First-principles data

With rev-vdW-DF2, we obtain for CO adsorbed on Rh(111) precovered with 9.9 AlCl per nm² (1.01 nm² cell) (remark: the layer rearranges into a higher form than its reference, and a lower one may exist; an adsorbed state may be short-lived) a d(C_ads–Rh_surf), shortest of 2.02 Å and a C-O bond length of the adsorbed species of 1.21 Å.